First-principles data

SevenNet-l3i5 (machine-learned potential) run on LiBaOH (P4/nmm) finished: enthalpy of formation = -1.44 eV per atom
HISS run on Ca2Ag2Al (Immm) finished: V/N = 24.7 Å³ per atom
r2SCAN run on HgCu (P-6m2) finished: V/N = 17.2 Å³ per atom
evGW0@r2SCAN run on Sr2CaPbTe4 (P2/m) finished: theoretical bandgap energy = 3.07 eV